DFT results

AuCd₆ in R-3 (at the lattice parameters of Cd₆Cu) was studied in DFT-LDA, where its DOS within ~0.2 eV of EF equals 0.279 states/eV per atom. Within DFT (PBEsol), ordered CsCaP₀.₅As₀.₅ in P4mm is found to have a median photon energy of the optical transitions of 3.726 eV and a directionally averaged hole effective mass (harmonic mean) of 0.986 m0. Mo₄STe₉V in Cm was studied in r2SCAN+rVV10, where its V/N equals 25.5 Å³ per atom. Within rev-vdW-DF2, La₂S₂Te in Immm is found to have a V/N of 36.0 Å³ per atom. Within DFT (r2SCAN), Hf2MnCo3 in R-3m (remark: doubtful) is found to have a V/N of 14.1 Å³ per atom. Within MACE-MPA-0 (machine-learned potential), AsCdSbSn in Cc is found to have a formation energy per atom of -0.08 eV atom⁻¹. Within PET-MAD-S 1.6 (machine-learned potential), CaF₆Ti in R-3m is found to have a formation energy per atom of -3.85 eV atom⁻¹. Within DFT (r2SCAN), FeLiSe₂ in I4₁/amd is found to have a DOS within ~0.2 eV of EF of 0.391 states/eV per atom, a spin polarisation near the Fermi level of -19.22 % and a max. atomic spin moment ms of 3.008 Bohr magnetons.